Calculated properties

Formula	Space group	Case	Functional	Distance between the slab's top and bottom atomic planes, not counting H [Å]	Closest contact distance among atoms other than hydrogen [Å]
SnGe	P-6m2	(0001) surface, 21.6 Å film, hydrogen-capped	GGA-PBE	18.66	2.511
c-Si	-	(0 0 1) slab, 12.2 Å film, hydrogen-capped	GGA-PBEsol	10.80	2.338
hexagonal diamond Sn	P6₃/mmc	(0001) slab, 15.1 Å film, hydrogen-capped	r²SCAN	12.26	2.821
diamond-cubic Ge	-	(0 0 1) slab, 8.5 Å film, hydrogen-capped	GGA-PBEsol	7.003	2.441
zinc-blende SiGe	-	(1 1 0) slab, 15.8 Å film, hydrogen-capped	GGA-PBE	13.79	2.403
4H-SiC	P6₃mc	(101̄0) slab, 5.3 Å film, hydrogen-capped	LDA	4.388	1.865